At the r2SCAN+rVV10 level, I4/mcm TiSb2(112) on Pnma GdGaO3(110) shows a minimum interfacial distance of 1.88 Å and an interfacial dipole shift of 1.79 eV.

At the r2SCAN+rVV10 level, rock-salt TbTe (100)/orthorhombic PdP$_{2}$O$_{6}$ (010) shows a minimum interfacial distance of 2.21 Å.

At the r2SCAN+rVV10 level, cubic ScAl$_{3}$ (100)/cubic CrN (100) shows a minimum interfacial distance of 1.94 Å and an interfacial dipole shift of 0.95 eV.

At the r2SCAN+rVV10 level, Pm-3m ScAl3(100) on Amm2 BaTiO3(100) shows a minimum interfacial distance of 2.38 Å and an interfacial dipole shift of -0.70 eV.

According to r2SCAN+rVV10, cubic ScPd$_{3}$ (110)/hexagonal Si$_{3}$N$_{4}$ (10-10) has a minimum interfacial distance of 2.13 Å and an interfacial dipole shift of -1.21 eV.

At the r2SCAN+rVV10 level, hexagonal Co (0001)/cubic SrZrO$_{3}$ (100) shows a minimum interfacial distance of 1.98 Å and an interfacial dipole shift of 1.82 eV.

At the r2SCAN+rVV10 level, cubic RuAl (110)/β-Ba$_{2}$TiO$_{4}$ (10-1) shows a minimum interfacial distance of 1.81 Å and an interfacial dipole shift of 2.18 eV.

According to r2SCAN+rVV10, monoclinic CuAl (001)/pyrite-type PtAs$_{2}$ (100) has a minimum interfacial distance of 2.25 Å and an interfacial dipole shift of -0.70 eV.

According to r2SCAN+rVV10, R3m NiS(11-20) on P21 Te2O5(001) has a minimum interfacial distance of 1.93 Å and an interfacial dipole shift of 0.47 eV.

According to r2SCAN+rVV10, cubic ScSe (100)/orthorhombic PbZrO$_{3}$ (001) has a minimum interfacial distance of 2.03 Å and an interfacial dipole shift of 0.63 eV.

At the r2SCAN+rVV10 level, cubic ZrRu (111)/rhombohedral Al$_{2}$O$_{3}$ (0001) shows a minimum interfacial distance of 2.38 Å and an interfacial dipole shift of -0.07 eV.

At the r2SCAN+rVV10 level, I41/amd Mo2N(101) on Fm-3m Mg2Ge(110) shows a minimum interfacial distance of 2.42 Å and an interfacial dipole shift of -0.42 eV.

According to r2SCAN+rVV10, I4/mcm CoSn2(110) on Fdd2 PtF4(010) has a minimum interfacial distance of 1.98 Å and an interfacial dipole shift of -5.52 eV.

According to r2SCAN+rVV10, cubic TaIr$_{3}$ (110)/orthorhombic CaBr$_{2}$ (010) has a minimum interfacial distance of 2.49 Å and an interfacial dipole shift of -0.30 eV.

At the r2SCAN+rVV10 level, tetragonal TiAlN$_{2}$ (001) [rock salt (100)]/rhombohedral RbLaO$_{2}$ (10-14) shows a minimum interfacial distance of 1.74 Å and an interfacial dipole shift of 2.33 eV.

According to r2SCAN+rVV10, P63/mmc V2GaC(0001) on I41/amd YPO4(110) has a minimum interfacial distance of 2.11 Å and an interfacial dipole shift of 1.25 eV.